{"compound": "gaseous InMe2(vinyl)", "system": "name: dimethyl(vinyl)indium", "method": "binary-encounter-Bethe (BEB) theory on G0W0 levels//ωB97X-D3(BJ)", "remark": "not checked against measurements", "total EI cross section (10 eV) [Å²]": 0.187, "total EI cross section (12 eV) [Å²]": 1.09, "total EI cross section (15 eV) [Å²]": 2.94, "total EI cross section (20 eV) [Å²]": 6.65, "total EI cross section (30 eV) [Å²]": 11.8, "total EI cross section (50 eV) [Å²]": 15.9}
{"compound": "moly disilicide", "space_group": "I4/mmm, no. 139", "system": "Mn diffusion by exchange with a vacancy, Mo-substitutional, in a pair with V_Mo, rich limits at Δμ_i = 0 or zero vacancy formation energy, whichever is reached first, without other compounds", "method": "RPBE on r2SCAN geometries", "remark": "the same calculation in r2SCAN missed its lab check; may not be converged with the cell's size; an upper bound; a lower path may be missing; diffusion in real samples may be far faster", "diffusion activation energy at the equilibrium vacancy concentration under Mo-rich conditions [eV]": 9.27, "diffusion activation energy at the equilibrium vacancy concentration under Si-rich conditions [eV]": 7.89}